Simulation summary

Formula  Space group  Method  Result
MgTa2Pt4Zn  R-3m, rhombohedral  GGA-PBEsol  density of states within about 0.2 eV of the Fermi level 0.655 states/eV per atom
Li4CuBr5  R3m, rhombohedral  SCAN  mean electron effective mass 0.39 m_e